DFT-r2SCAN gives tetragonal BiPdW$_{7}$Ti (space group #129) a ΔE$_{f}$ of -0.12 eV atom⁻¹.
isotropic Eliashberg theory in r2SCAN gives orthorhombic Rh$_{2}$B (space group #60) (spin-orbit: if heavy) an isotropic Eliashberg T$_{c}$ of 0.4 K.
DFT-HSE06 predicts that trigonal AlGeO$_{3}$ (space group #162) has a net magnetic moment μ of 0.00 μ_B/atom.
PBEsol, with the gap widened to HSE06's gives chalcopyrite ZnSiSb$_{2}$ (carriers: electrons) an electronic part of the relative permittivity after widening the bandgap to that of HSE06 of 14.0 and a total (electronic + ionic) dielectric constant with the gap shifted to that of HSE06 of 14.9.
r2SCAN+rVV10 predicts that rhombohedral ThBeN$_{2}$ (space group #166) has a ΔE$_{f}$ of -1.50 eV atom⁻¹.
DFT-r2SCAN predicts that NaVO2 (space group R-3m) has a ΔE$_{f}$ of -2.40 eV atom⁻¹.
DFT-r2SCAN gives rhombohedral In$_{9}$Er$_{7}$O$_{24}$ (space group #148) a bulk modulus B$_{0}$ of 164 GPa.
DFT-r2SCAN predicts that the (110) surface plane of tetragonal MgLa$_{2}$O$_{4}$ (space group #138) has a surface formation energy of 1.20 J m-2.
MS2 predicts that tetragonal SnIF (space group #129) has a calculated VBM–CBM gap of 1.88 eV.
DFT-r2SCAN gives Bi2O2(TeO3) (space group Aem2) a high-frequency dielectric constant of 5.15.
DFT-HSE06 gives rhombohedral InScO$_{3}$ (space group #148) a calculated minimum direct energy gap of 5.13 eV, a ρ$_{calc}$ of 5.68 g/cm³ and an energy above the convex hull of competing phases of 39 meV per atom.
r2SCAN+U gives monoclinic TiCrO$_{3}$ (space group #9) a calculated minimum direct energy gap of 0.98 eV.